Formula  Symmetry  Case  measured  Method  Calculated widest gap near the Fermi level [eV]  Calculated gap between filled and empty levels [eV]
ordered In0.75Ga0.25S  P2/m, monoclinic  substitutional As impurity at the S site (As_{S}) (site 1 of 4), 1-in-16 replacement  -  HSE06 hybrid DFT  1.354  0.000
strontium tin oxide  Imma, orthorhombic  substitutional S impurity at the O site (S_{O}) (3-fold site), S doping level: 16.7%  undoped SrSnO3 (perovskite, Pnma): optical gap = 4.06 eV  MGGAC  2.066  2.066
wurtzite gallium monoarsenide  P63mc, hexagonal  -  GaAs (F-43m): band gap = 1.4 eV (300 K)  DD-PBE0  1.071  1.071
ScIn2N3  Immm  Hg substituting for In, 1 in 10  -  r2SCAN meta-GGA  0.953  0.000
CaSrRb2As2  P-4m2, tetragonal  substitutional S impurity at the As site (S_{As}), 1-in-8 replacement  -  r2SCAN+D3(BJ)  1.238  0.000
Be3ZnO4  I-42m  -  -  PBEsol+D3(BJ)  4.383  4.383
indium(II) telluride  -  neutral vacant In site (Va_{In}) in a sheet, 36 atoms/cell  -  DFT (PBEsol)  0.987  0.000
orthorhombic calcium zirconium trioxide  -  -  -  DD-r2SCANH  6.694  6.694
titanium(II) chloride  Fmm2, orthorhombic  -  -  rev-vdW-DF2  0.764  0.764
t-hafnium(IV) oxide  -  -  HfO2 (phase not stated): band gap = 6.0 eV  DSH  7.404  7.404
Ga8P5Sb3  R3  -  -  HSE06 hybrid DFT  0.243  0.243
Ga3AlP2As2  P-4m2  Ge substituting for As, 1 in 8  -  r2SCAN+D3(BJ)-ATM  1.318  0.000